First-principles data

Compound & Symmetry & System & Theory & Remark & Surface energy γ [J/m²] \\
\hline
barium strontium germanide (BaSrGe$_{3}$) & Cmcm, orthorhombic & (001) slab, thickness t = 6.3 Å & r2SCAN+SOC & doubtful: it includes the strain energy of another functional's geometry & 0.6 \\
Rh4Pt5Zn & P4/mmm & (110) surface, 3.9 Å film & PET-OMat-S (machine-learned potential) & - & 2.0 \\
Ti-Co-Ni compound Ti$_{5}$Co$_{6}$Ni & Immm, orthorhombic & (001) slab, thickness t = 5.9 Å & DFT-r2SCAN & - & 2.4 \\
Pd-Ni compound PdNi$_{3}$ & P4/mmm, tetragonal & (110) slab, thickness t = 3.6 Å & DFT-r2SCAN & doubtful: it includes the strain energy of another functional's geometry & 2.1 \\
palladium lead fluoride (PdPbF$_{6}$) & R-3m, rhombohedral & (11-20) slab, thickness t = 11.0 Å & DFT-r2SCAN & - & 0.2 \\
titanium molybdenum carbide (Ti$_{3}$MoC$_{4}$) & R-3m, rhombohedral & (11-20) slab, thickness t = 7.6 Å & DFT-r2SCAN & - & 3.5 \\
La-Ag-Sn compound La$_{2}$AgSn$_{2}$ & P4/mbm, tetragonal & (100) slab, thickness t = 15.2 Å & DFT-r2SCAN & - & 0.9 \\
Pd4AuIn & C2/m & (100) surface, 12.6 Å film & r2SCAN+SOC & doubtful: it includes the strain energy of another functional's geometry & 1.6 \\
Zr-Co-Al compound Zr$_{2}$Co$_{3}$Al & P6$_{3}$/mmc, hexagonal & (10-10) slab, thickness t = 13.1 Å & HSE03 & doubtful: it includes the strain energy of another functional's geometry & 2.4 \\
Cs2CuAuBr6 & I4/mmm & (100) surface, 7.5 Å film & DFT-PBEsol & - & 0.1 \\
Co5Si & P4/mmm & (101) surface, 7.4 Å film & PET-OMat-S (machine-learned potential) & - & 2.3 \\
Y-Sc compound YSc$_{4}$ & I4/mmm, tetragonal & (110) slab, thickness t = 7.0 Å & rMS-RPBEl & doubtful: it includes the strain energy of another functional's geometry & 1.1 \\